DFT results

r²SCAN-D4//ωB97X-D3(BJ) gives the gas-phase ion-pair formation e⁻ + WCl5(py) → WCl5⁻ + pyridine⁺ + e⁻ (py: pyridine) (remark: not checked against measurements) a thermochemical reaction threshold ΔE(0 K) of 6.97 eV.